First-principles data

With r²SCAN, we obtain for SrMg3In2 in C2/m a resistivity times mean free path along worst axis of 36.2 ×10⁻¹⁶ Ω m².

Calculations on tetragonal calcium cobalt tin germanide (CaCo$_{4}$Sn$_{4}$Ge$_{2}$) in I$\bar{4}$2m with r²SCAN yield a resistivity times mean free path along worst axis of 37.4 ×10⁻¹⁶ Ω m² and a spin polarisation of current of 17 %.

With r2SCAN+rVV10, we obtain for trigonal SnGe$_{2}$Te$_{3}$ in P$\bar{3}$m1 an electrons per atom (filled shells, Sn 5s) of 1.9, a band centre from the valence band top (filled shells, Sn 5s) of -6.70 eV, an electrons per atom (filled shells, Sn 5p) of 2.0, an electrons per atom (filled shells, Ge 4s) of 1.9, a band centre from the valence band top (filled shells, Ge 4s) of -7.90 eV and an electrons per atom (filled shells, Ge 4p) of 2.2.

With r²SCAN, we obtain for tetragonal scandium nickel arsenide (ScNi$_{5}$As) in P4/mmm a formation energy of -0.3 eV/atom.

With r²SCAN, we obtain for BaZn2Al6 in P4/mmm an interband ε2 (0.5 eV) of 80, an interband ε2 (0.75 eV) of 64, an interband ε2 (1 eV) of 51, an interband ε2 (1.25 eV) of 43, an interband ε2 (1.5 eV) of 33 and an interband ε2 (2 eV) of 34.

With r²SCAN, we obtain for hexagonal calcium platinum gallium silicide (Ca$_{3}$PtGa$_{3}$Si$_{2}$) in P$\bar{6}$2m a field gradient Vzz (Ca) of -0.72 ×10²¹ V/m², a field gradient's asymmetry (Ca) of 0.58, a quadrupole coupling size (Ca) of 0.712 MHz, a highest NQR line (Ca) of 0.147 MHz, a field gradient Vzz (Ga) of -6.05 ×10²¹ V/m² and a field gradient's asymmetry (Ga) of 0.25.

Calculations on triclinic Mn$_{3}$Sb$_{5}$O$_{9}$I$_{3}$ in P$\bar{1}$ with r2SCAN+U+rVV10 yield a hole mass (at 26° from [1−1−1]) of 3.4 m_e, a hole mass (at 26° from b) of 7.3 m_e and a hole mass (at 6° from [101]) of 12 m_e.

With r²SCAN, we obtain for monoclinic barium copper osmium oxide (BaCuOsO$_{6}$) in C2 a net magnetic moment of 0.0 μB/atom.